Calculated properties

When Pt4CoNi3Ga4 (space group P-1) is calculated with HSE06 (remark: doubtful: it includes the strain energy of another functional's geometry), the energy of mixing from PtNiGa and PtCoGa in the C2/m structure is -44.10 meV/atom.